{"formula": "2H-VTe₂", "xc": "LDA (VWN)", "density of states within about 0.2 eV of the Fermi energy [states/eV per atom]": 0.648, "spin polarization ratio near the Fermi energy [%]": -44.68, "largest local spin magnetic moment μ_spin [Bohr magnetons]": 0.792}
{"formula": "Ca1 Cd2 Pd1 Pt1", "sg": "Cmcm, #63", "xc": "PBEsol", "remark": "doubtful", "density of states within about 0.2 eV of the Fermi energy [states/eV per atom]": 0.338}
{"formula": "YZrF6", "sg": "Fm-3m", "case": "on the lattice of ScZrF6", "xc": "PBEsol", "density of states within about 0.2 eV of the Fermi energy [states/eV per atom]": 0.650}
{"formula": "V2MoRu", "sg": "Fm-3m", "xc": "HSE06", "density of states within about 0.2 eV of the Fermi energy [states/eV per atom]": 0.216}
{"formula": "Cu1 La2", "sg": "I4/mcm, #140", "xc": "r2SCAN+rVV10", "density of states within about 0.2 eV of the Fermi energy [states/eV per atom]": 1.134}
{"formula": "In1 Pd5", "sg": "P4/mmm, #123", "xc": "OFR2", "density of states within about 0.2 eV of the Fermi energy [states/eV per atom]": 0.935}
{"formula": "Se2 Zr1", "sg": "P6₃/mmc, #194", "xc": "GFN1-xTB (tight binding)", "remark": "doubtful: it relaxed to a cell whose proportions differ from the given one's by over 8%", "density of states within about 0.2 eV of the Fermi energy [states/eV per atom]": 1.298}
{"formula": "B1 Ru1", "sg": "P-6m2, #187", "case": "+2% biaxial strain parallel to (10-10), zero out-of-plane strain", "xc": "HSE06", "density of states within about 0.2 eV of the Fermi energy [states/eV per atom]": 0.209, "avg. Fermi velocity vF [10⁵ m/s]": 8.469, "strain energy per atom [meV per atom]": 20.39, "avg. in-plane stress (+ = tension) [GPa]": 15.85}
{"formula": "WMoIrCo", "sg": "Pmmm", "xc": "PBEsol", "density of states within about 0.2 eV of the Fermi energy [states/eV per atom]": 0.555, "avg. Fermi velocity vF [10⁵ m/s]": 5.815, "VRH shear modulus G [GPa]": 167.0, "VRH Young's modulus [GPa]": 427.1, "VRH Poisson's ratio": 0.279, "longitudinal wave velocity of the polycrystalline aggregate [km/s]": 5.813}
{"formula": "Ag2 As1 Ni3", "sg": "R-3m, #166", "xc": "mBEEF", "density of states within about 0.2 eV of the Fermi energy [states/eV per atom]": 0.621}
{"formula": "AlB2-type ScB2", "sg": "P6/mmm", "case": "-0.8% biaxial strain in the (0001) plane", "xc": "PBEsol", "density of states within about 0.2 eV of the Fermi energy [states/eV per atom]": 0.309, "avg. Fermi velocity vF [10⁵ m/s]": 6.118, "strain energy per atom [meV per atom]": 2.209, "avg. in-plane stress (+ = tension) [GPa]": -4.436}
{"formula": "Ag4 Al5 Cu1", "sg": "P-6m2, #187", "xc": "r²SCAN", "density of states within about 0.2 eV of the Fermi energy [states/eV per atom]": 0.213}
{"formula": "Al2 Ba1 La1 O6", "sg": "Fm-3m, #225", "xc": "OFR2", "density of states within about 0.2 eV of the Fermi energy [states/eV per atom]": 0.779}
{"formula": "Ge5 Pb4 Si1", "sg": "Cm, #8", "xc": "HSE06", "density of states within about 0.2 eV of the Fermi energy [states/eV per atom]": 0.072}
{"formula": "Al4 Au5 Hf1", "sg": "P4/mmm, #123", "xc": "optB88-vdW", "density of states within about 0.2 eV of the Fermi energy [states/eV per atom]": 0.418}
{"formula": "Au1 Cu1 Zr2", "sg": "P4/mmm, #123", "xc": "r²SCAN", "density of states within about 0.2 eV of the Fermi energy [states/eV per atom]": 1.136, "avg. Fermi velocity vF [10⁵ m/s]": 2.644, "ħω_p (directional average) [eV]": 4.187, "product of resistivity and electron mean free path, averaged over directions [10⁻¹⁶ Ω m²]": 11.25}
{"formula": "Ag1 Mg4 Sc4 Zn1", "sg": "Cmmm, #65", "xc": "HSE06", "density of states within about 0.2 eV of the Fermi energy [states/eV per atom]": 0.543, "VRH shear modulus G [GPa]": 33.71, "VRH Young's modulus [GPa]": 84.12, "VRH Poisson's ratio": 0.248, "longitudinal wave velocity of the polycrystalline aggregate [km/s]": 5.421, "polycrystalline transverse sound velocity [km/s]": 3.139}
{"formula": "Ba1 Cu1 Ga1 Pd1", "sg": "R3m, #160", "xc": "HSE06", "density of states within about 0.2 eV of the Fermi energy [states/eV per atom]": 0.542, "avg. Fermi velocity vF [10⁵ m/s]": 5.942, "VRH shear modulus G [GPa]": 19.26, "VRH Young's modulus [GPa]": 51.54, "elastic constant C11 [GPa]": 107.6, "elastic constant C12 [GPa]": 52.33}
{"formula": "Ga2 Ta1 Ti4 V1", "sg": "I4/mmm, #139", "case": "-2% (001) biaxial strain", "xc": "r²SCAN", "density of states within about 0.2 eV of the Fermi energy [states/eV per atom]": 0.924, "spin polarization ratio near the Fermi energy [%]": -7.96, "largest local spin magnetic moment μ_spin [Bohr magnetons]": 1.943, "strain energy per atom [meV per atom]": 0.288, "avg. in-plane stress (+ = tension) [GPa]": -0.447}
{"formula": "MgPd2Cu", "sg": "Fm-3m", "xc": "r2SCAN+D3(BJ)-ATM", "density of states within about 0.2 eV of the Fermi energy [states/eV per atom]": 0.171, "avg. Fermi velocity vF [10⁵ m/s]": 10.12, "ħω_p (directional average) [eV]": 5.781, "product of resistivity and electron mean free path, averaged over directions [10⁻¹⁶ Ω m²]": 15.14}
{"formula": "Ag3 Au1 Cu2 Sn2", "sg": "Amm2, #38", "xc": "LDA", "density of states within about 0.2 eV of the Fermi energy [states/eV per atom]": 0.257}
{"formula": "Si3 Sn1", "sg": "P-6m2, #187", "case": "constrained to the GeSi₃ lattice", "xc": "LDA", "density of states within about 0.2 eV of the Fermi energy [states/eV per atom]": 0.116}
{"formula": "Ag1 Al2 Au2 La1", "sg": "P-3m1, #164", "xc": "LDA", "density of states within about 0.2 eV of the Fermi energy [states/eV per atom]": 0.520}
{"formula": "As1 Te1 Y1", "sg": "P4/nmm, #129", "case": "3 GPa", "xc": "AM05", "density of states within about 0.2 eV of the Fermi energy [states/eV per atom]": 0.336}
{"formula": "L10 NiFe", "sg": "P4/mmm, #123", "case": "+2.4% [001]/[100] shear strain", "xc": "r2SCAN+SOC", "density of states within about 0.2 eV of the Fermi energy [states/eV per atom]": 0.636, "largest local spin magnetic moment μ_spin [Bohr magnetons]": 2.923, "maximum on-site orbital magnetic moment (absolute value) [Bohr magnetons]": 0.043, "measured": "unstrained Fe0.5Ni0.5 (alloy, Fm-3m): ordered moment 2.6 μB (for Fe, neutron diffraction and magnetometry)"}
{"formula": "BaPt4Cd", "sg": "F-43m", "case": "on the lattice of BaPt4In", "xc": "LDA (VWN)", "density of states within about 0.2 eV of the Fermi energy [states/eV per atom]": 0.763}
{"formula": "Ti2AuZn", "sg": "I4/mmm", "xc": "r²SCAN", "density of states within about 0.2 eV of the Fermi energy [states/eV per atom]": 1.093, "avg. Fermi velocity vF [10⁵ m/s]": 3.857, "ħω_p (directional average) [eV]": 5.588, "intraband plasma frequency ωp (E ∥ ab) [eV]": 6.022, "bare c-axis plasma frequency ωp,c [eV]": 4.599, "product of resistivity and electron mean free path, averaged over directions [10⁻¹⁶ Ω m²]": 7.085}
{"formula": "Al1 C4 Hf2 Zr1", "sg": "Pmmm, #47", "xc": "HSE06", "density of states within about 0.2 eV of the Fermi energy [states/eV per atom]": 0.294}
{"formula": "Ge4 Ni2 Pd1", "sg": "R-3m, #166", "case": "+4.5% biaxial strain parallel to (0001), zero out-of-plane strain", "xc": "vdW-DF-C09", "density of states within about 0.2 eV of the Fermi energy [states/eV per atom]": 0.393}
{"formula": "MgLa2GaN", "sg": "P4/mmm", "xc": "AM05", "density of states within about 0.2 eV of the Fermi energy [states/eV per atom]": 0.386}
{"formula": "Al1 Cu2", "sg": "C2/m, #12", "xc": "PBEsol", "density of states within about 0.2 eV of the Fermi energy [states/eV per atom]": 0.253}
{"formula": "Ru1 Ta5", "sg": "C2/m, #12", "case": "uniaxial strain ∥ [010]: +3%, transverse dimensions constant", "xc": "PBEsol", "density of states within about 0.2 eV of the Fermi energy [states/eV per atom]": 0.685, "strain energy per atom [meV per atom]": 15.50, "uniaxial tensile stress (negative in compression) [GPa]": 9.482}